At the r²SCAN-D4//ωB97X-D3(BJ) level, the pre-reaction complex in the gas-phase reaction of HfCl₄ with SiF(OH)(OSiH₃)₂ to give Hf(OSiF(OSiH₃)₂)Cl₃ and HCl (singlet; second reactant: a molecular model of a silanol beside a fluoride; surface modeled: silica) (remark: not checked against measurements) shows an enthalpy change from the free reactants at 298 K of -66.6 kJ/mol.
According to LAK ΔSCF on r²SCAN geometries, an In atom (with a share of the trapped electrons; neighbours O at 2.09, 2.22, 2.28 and 2.34 Å; nearest metal In at 2.88 Å; 2.95 Å from the defect) at interstitial H (charge -1; as a hydroxyl; nearest metals Zn at 2.3 Å, Zn at 2.3 Å, Zn at 2.4 Å, Zn at 2.5 Å and Zn at 2.7 Å) in amorphous In-Zn oxide (In:Zn = 1:3) (remark: not checked against measurements; a learned potential made the glass; it may ionize in a larger cell; metals trap two of the electrons, and in HSE06 such forms are almost never as stable as charge +1; includes a lasting rearrangement of the glass; without the cell's charged background, about 0.2 eV higher per unit of positive charge) has an In 3d XPS binding energy shift vs. the mean over In atoms in the defect-free film of -0.28 eV.
According to harmonic transition-state theory on RPBE//rev-vdW-DF2, the reaction Mo((CH3)3CN)2(N(CH3)2)* → Mo((CH3)3CN)2* + N(CH3)2* on Mo(111) has a log10 kf(200 °C) in s⁻¹ of 13.0, a log10 kf(300 °C) in s⁻¹ of 13.1, a log10 kf(400 °C) in s⁻¹ of 13.1 and a log10 of the reverse rate constant in s⁻¹ at 300 °C, per site at unit coverages of 6.6.
At the LDA level, the polar AbA BcB configuration of parallel bilayer WSe₂ (εxx = εyy = -1%, atomic planes listed from the bottom, A/B/C for anions and a/b/c for cations) (remark: not checked against measurements) shows a calculated bandgap of 1.35 eV.
According to r2SCAN, a Ga atom (bonded to 4 O at 1.82 to 1.90 Å) in amorphous InGaZnO₄ generated with a cooling rate of 270 K/ps (undefected host, quenched structure no. 8) (remark: such values missed their lab check; a learned potential made the glass) has a nuclear quadrupole coupling constant C_Q of ⁷¹Ga of -17.5 MHz and a quadrupolar asymmetry parameter ηQ of 0.45.
According to transition-state theory on r²SCAN+rVV10, the reaction HfI4 → HfI3* + I* at a full inhibitor layer of 3-hexyne (bound by hexyne → C6H9* + ½ H2; 3.4 per nm²), less one molecule per cell, on clean (110) facet of W (A = 1.48 nm², P = 10 Pa) (remark: not checked against measurements; an unconfirmed saddle; with estimated vibrations) has a log10 of the rate constant of the reverse reaction in s⁻¹ at 250 °C of 10.8 and a decadic logarithm of the reaction probability per incident molecule at 250 °C of 0.0.
At the transition-state theory on RPBE//r²SCAN+rVV10 level, the reaction O-Si(nPr)Cl2* + H2O → O-Si(nPr)Cl(OH)* + HCl (co-reactant's ligand exchange; following O-H* + Si(nPr)Cl3 → O-Si(nPr)Cl2* + HCl; the grafted Si is bonded to one O of the surface) on α-cristobalite SiO₂(101) with 4.9 single Si-OH groups per nm² (A = 1.63 nm² per surface cell) (remark: r2SCAN+rVV10 missed its lab check on barriers) shows a decadic logarithm of the rate per available site in 1/s, from the gas phase over the barrier, at 1 Torr and 100 °C of -6.5, a decadic logarithm of the rate per available site in 1/s, from the gas phase over the barrier, at 1 Torr and 200 °C of -4.8, a decadic logarithm of the rate per available site in 1/s, from the gas phase over the barrier, at 1 Torr and 300 °C of -3.7 and a decadic logarithm of the rate per available site in 1/s, from the gas phase over the barrier, at 1 Torr and 400 °C of -2.9.
At the optB88-vdW//r²SCAN+rVV10 level, the reaction [CH3O]* + Ru(dmbd)(CO)3 → [CH3O]Ru(dmbd)(CO)2* + CO (Ru(dmbd)(CO)3 = tricarbonyl(2,3-dimethylbutadiene)ruthenium) at a full inhibitor layer of trimethoxy(propyl)silane (bound by Si(nPr)(OMe)3 → SiC5H13O2* + CH3O*; 1.7 per nm²) on bare (100) face of TiN (A = 1.78 nm² per cell) (remark: not checked against measurements) shows an apparent barrier (transition state vs. separated reactants) of 1.72 eV, a ΔE_rxn (separated reactants → adsorbed products) of 0.94 eV and a ΔEr for non-interacting reactants going to non-interacting products of 0.99 eV.
At the RPBE//rev-vdW-DF2 level, the reaction chd* → cyclo[CH2CHCHCHCHCH]* + H* on Ru(0001) precovered with 9.8 O per nm² (1.02 nm² cell, chd: 1,3-cyclohexadiene) shows an ETS(covered) − ETS(clean), both relative to the gas phase of 1.76 eV.
According to rev-vdW-DF2, CH₃N(ads) → CH₂N(ads) + H(ads) on RhAl(110) with mixed Al/Rh termination (remark: not checked against measurements) has a reaction energy at infinite separation of the adsorbed species of 0.00 eV.
According to B2GP-PLYP-D3(BJ)//ωB97X-D3(BJ), the gas-phase dissociative electron attachment e⁻ + SnCl(OEt) → Sn(OEt) + Cl⁻ (remark: not checked against measurements) has a thermochemical threshold at 0 K of 0.66 eV.
At the HSE06 on r²SCAN+rVV10 geometries level, a slab model of the orthorhombic Pca21 HfO₂ (001) surface (free-standing, 6 cation layers) (P ∥ c, F⁻(ads) on the P+ face and H⁺(ads) on the P− face, 1 of each per 26 Å² cell) (remark: not checked against measurements; sensitive to the arrangement of H) shows a vacuum level on the side the polarization points toward minus that on the opposite side of -0.02 eV.
According to RPBE, the coincidence interface of Al-terminated θ-CuAl2(001) with TiN(001) (matched at 1:4 surface cells, rotated by 0°, TiN strained by 0.3% and 0.3%) (remark: the same calculation in r2SCAN missed its lab check; an idealized interface) has a work of adhesion, Wad of 1.25 J m-2 and a work of separation for a clean split at the interface, with no atoms transferred between the faces of 1.25 J m-2.
At the HSE06 level, a Si dangling bond (backed by two N and one O) with Sb in place of the Si near the interface of SiO2 on Si3N4 (0.7 Å into the amorphous Si3N4 from interface 2) (remark: one site in one model) shows a total spin magnetization in charge state 0 of 0.00 μ_B, a minimum bond length at the Sb atom (Sb–O bond), charge state 0 of 1.98 Å and an intrinsic atomic orbital charge, Sb atom, q = 0 of 1.38 e.
At the HSE06-D3(BJ)//r²SCAN+rVV10 level, the etch step *AlF + *N + HF(g) + HF(g) → *AlF-F + *N-H + HF(g) (HF splitting its H-F bond over AlF and N, with a second HF as the proton's relay) on AlN(101̄0) surface with one terminal Al-F bond per top-layer Al and one terminal N-H bond per top-layer N (simulation cell of 0.93 nm²) (remark: not checked against measurements; a higher saddle may lie on the way; the saddle covers only a later part of the step) shows an energy barrier from the adsorbed reactants to the transition state of 1.70 eV and an E(TS) − E(separated reactants) of 0.72 eV.
According to rev-vdW-DF2, adsorbed Ir(CH₂CHCH₂)(CO)₃ on Ir(211) (remark: some starts fell apart, so it may be short-lived) has a length of the longest C-O bond within the adsorbed species of 1.18 Å.